Simulation summary

HfFe$_{2}$Ge (hafnium iron germanide) in Fm$\bar{3}$m, No. 225, neutral germanium vacancy (V$_{\mathrm{Ge}}$), 32-atom cell, from the pure elements
functional: PET-OMat-S (machine-learned potential)
ΔE$_{f}$: 4.44 eV

YIn$_{3}$Te$_{4}$ (yttrium indium telluride) in R$\bar{3}$m, No. 166, neutral indium vacancy (V$_{\mathrm{In}}$) (site 1 of 2), 32-atom cell, from the pure elements
functional: SevenNet-0 (machine-learned potential)
ΔE$_{f}$: 0.48 eV

Zr$_{3}$TaSe$_{8}$ (zirconium tantalum selenide), neutral zirconium vacancy (V$_{\mathrm{Zr}}$) (site 2 of 2) in a sheet, 36-atom cell, from the pure elements
functional: PET-OMat-S (machine-learned potential)
ΔE$_{f}$: 5.49 eV

intermetallic Zr$_{4}$Zn$_{2}$In$_{5}$ in P2/m, No. 10, neutral zirconium vacancy (V$_{\mathrm{Zr}}$) (13-fold site), 33-atom cell, from the pure elements
functional: PET-OMAD-S (machine-learned potential)
ΔE$_{f}$: 1.90 eV

Cd$_{2}$Hg$_{2}$ZnS$_{5}$ (cadmium mercury zinc sulfide) in Cm, No. 8, neutral cadmium-on-mercury antisite defect (Cd$_{\mathrm{Hg}}$) (site 1 of 2), 50-atom cell, from the pure elements
functional: PET-OMat-S (machine-learned potential)
ΔE$_{f}$: -1.05 eV

IrInO$_{4}$ (iridium indium oxide) in P2/c, No. 13, neutral iridium vacancy (V$_{\mathrm{Ir}}$), 24-atom cell, from the pure elements
functional: vdW-DF2
remark: doubtful: it includes the strain energy of another functional's geometry
ΔE$_{f}$: 5.91 eV

LaZrNi8B2 in P6/mmm, neutral Zr-on-Ni antisite (6-fold site), 36-atom cell, from the pure elements
functional: vdW-DF
remark: doubtful: it includes the strain energy of another functional's geometry
ΔE$_{f}$: 1.23 eV

Cd1 S1 Te3 Zn3 in Pm, No. 6, neutral cadmium vacancy (V$_{\mathrm{Cd}}$) (next to 1 S and 3 Te), 32-atom cell, from the pure elements
functional: LDA
remark: doubtful: it includes the strain energy of another functional's geometry
ΔE$_{f}$: 2.37 eV

Hf$_{3}$Si (hafnium silicide) in I4/mmm, No. 139, neutral hafnium vacancy (V$_{\mathrm{Hf}}$) (site 1 of 2), 36-atom cell, Hf-rich
functional: PET-OMat-S (machine-learned potential)
ΔE$_{f}$: 1.55 eV

C4 Hg1 Mn1 N4 S4 in P1, No. 1, neutral nitrogen vacancy (V$_{\mathrm{N}}$), 28-atom cell, from the pure elements
functional: r2SCAN+rVV10
remark: doubtful: it includes the strain energy of another functional's geometry
ΔE$_{f}$: 3.05 eV

InCrGaF$_{6}$ (indium chromium gallium fluoride) in C2, No. 5, neutral fluorine vacancy (V$_{\mathrm{F}}$) (site 1 of 3), 27-atom cell, from the pure elements
functional: r2SCAN
ΔE$_{f}$: 4.18 eV

Sc2Ni12P7 in P-6, neutral P vacancy (3-fold site), 42-atom cell, from the pure elements
functional: SevenNet-0 (machine-learned potential)
ΔE$_{f}$: 1.31 eV

intermetallic ZrTa$_{2}$Al$_{4}$ in I4/mmm, No. 139, neutral tantalum vacancy (V$_{\mathrm{Ta}}$), 28-atom cell, from the pure elements
functional: LDA
remark: doubtful: it includes the strain energy of another functional's geometry
ΔE$_{f}$: 2.76 eV

InGa$_{2}$Al$_{3}$Sb$_{6}$ (indium gallium aluminum antimonide) in Pm, No. 6, neutral gallium-on-aluminum antisite defect (Ga$_{\mathrm{Al}}$) (site 3 of 3), 48-atom cell, from the pure elements
functional: LDA
remark: doubtful: it includes the strain energy of another functional's geometry
ΔE$_{f}$: 0.13 eV

intermetallic Ba$_{6}$PdAg$_{5}$ in C2/m, No. 12, neutral palladium self-interstitial (Pd$_{\mathrm{i}}$), 36-atom cell, from the pure elements
functional: HSE06
remark: doubtful: it includes the strain energy of another functional's geometry
ΔE$_{f}$: -0.37 eV

intermetallic NbMoPt$_{14}$ in P4/mmm, No. 123, neutral nitrogen interstitial (N$_{\mathrm{i}}$), 32-atom cell, from the pure elements
functional: r2SCAN+SOC
remark: doubtful: it includes the strain energy of another functional's geometry
ΔE$_{f}$: 2.32 eV

Cu$_{2}$GaAlO$_{4}$ (copper gallium aluminum oxide) in Pmma, No. 51, neutral gallium-on-copper antisite defect (Ga$_{\mathrm{Cu}}$) (site 2 of 2), 32-atom cell, from the pure elements
functional: BEEF-vdW
remark: doubtful: it includes the strain energy of another functional's geometry
ΔE$_{f}$: 0.59 eV

intermetallic TaPd$_{14}$Cu in P4/mmm, No. 123, neutral copper-on-palladium antisite defect (Cu$_{\mathrm{Pd}}$) (site 5 of 5), 32-atom cell, from the pure elements
functional: PET-OMat-S (machine-learned potential)
ΔE$_{f}$: -0.04 eV

La$_{2}$YRh$_{4}$Sb$_{3}$ (lanthanum yttrium rhodium antimonide) in P$\bar{4}$m2, No. 115, neutral rhodium vacancy (V$_{\mathrm{Rh}}$) (site 2 of 3), 30-atom cell, from the pure elements
functional: PBEsol
ΔE$_{f}$: 0.92 eV

intermetallic CrFe$_{2}$Ni$_{5}$ in I4/mmm, No. 139, neutral iron-on-chromium antisite defect (Fe$_{\mathrm{Cr}}$), 32-atom cell, from the pure elements
functional: PBEsol
remark: doubtful
ΔE$_{f}$: -0.24 eV

Hf$_{4}$AuZnC$_{2}$ (hafnium gold zinc carbide) in P$\bar{6}$m2, No. 187, neutral zinc vacancy (V$_{\mathrm{Zn}}$), 32-atom cell, from the pure elements
functional: r2SCAN+SOC
remark: doubtful: it includes the strain energy of another functional's geometry
ΔE$_{f}$: 1.91 eV

intermetallic W$_{7}$Mo$_{5}$ in Cmmm, No. 65, neutral tungsten-on-molybdenum antisite defect (W$_{\mathrm{Mo}}$) (site 2 of 3), 24-atom cell, Mo-rich
functional: HSE06
remark: doubtful: it includes the strain energy of another functional's geometry
ΔE$_{f}$: -0.03 eV

Al4 As1 In2 N5 in P3m1, No. 156, neutral aluminum self-interstitial (Al$_{\mathrm{i}}$), 48-atom cell, from the pure elements
functional: BEEF-vdW
remark: doubtful: it includes the strain energy of another functional's geometry
ΔE$_{f}$: 3.44 eV

MgCuO₂ in Cmme, no. 67, neutral V_Cu defect, 32-site supercell, all Δμ = 0 relative to the elemental phases
functional: r2SCAN
ΔE$_{f}$: 0.85 eV

intermetallic Co$_{3}$Ni$_{4}$Al$_{7}$ in Pm, No. 6, neutral cobalt-on-nickel antisite defect (Co$_{\mathrm{Ni}}$) (site 1 of 4), 28-atom cell, from the pure elements
functional: r2SCAN+rVV10
remark: doubtful: the cells may be in different spin or electronic states, so their differences needn't come from the stated change
ΔE$_{f}$: -0.29 eV

K$_{3}$Mn$_{2}$O$_{8}$ (potassium manganese oxide) in R$\bar{3}$m, No. 166, neutral oxygen vacancy (V$_{\mathrm{O}}$) (5-fold site), 26-atom cell, from the pure elements
functional: r2SCAN
ΔE$_{f}$: 1.34 eV

La$_{3}$Pt$_{2}$Si$_{4}$ (lanthanum platinum silicide) in C2/m, No. 12, neutral lanthanum-on-platinum antisite defect (La$_{\mathrm{Pt}}$), 27-atom cell, from the pure elements
functional: HSE06
remark: doubtful: it includes the strain energy of another functional's geometry
ΔE$_{f}$: 4.11 eV

K3Au3As2 in R-3m, neutral As vacancy, 32-atom cell, from the pure elements
functional: HSE06
remark: doubtful: it includes the strain energy of another functional's geometry
ΔE$_{f}$: 2.56 eV

MnAuO$_{3}$ (manganese gold oxide) in P2$_{1}$/m, No. 11, neutral gold self-interstitial (Au$_{\mathrm{i}}$), 30-atom cell, from the pure elements
functional: PBEsol
remark: not the ground state; doubtful: it relaxed to a cell whose proportions differ from the given one's by over 8%
ΔE$_{f}$: 3.71 eV

Al$_{4}$Ta$_{2}$C$_{5}$ (aluminum tantalum carbide) in C2/m, No. 12, neutral carbon vacancy (V$_{\mathrm{C}}$) (next to 3 Al and 3 Ta), 33-atom cell, from the pure elements
functional: HSE06
remark: doubtful: it includes the strain energy of another functional's geometry
ΔE$_{f}$: 1.21 eV

Ba3Ti2MnO9 in P-3m1, neutral Ba vacancy (site 2 of 2), 30-atom cell, from the pure elements
functional: r2SCAN
ΔE$_{f}$: 9.47 eV

intermetallic Co$_{6}$GaAl$_{5}$ in Cmmm, No. 65, neutral gallium-on-aluminum antisite defect (Ga$_{\mathrm{Al}}$) (site 3 of 3), 36-atom cell, from the pure elements
functional: PBEsol
ΔE$_{f}$: 0.57 eV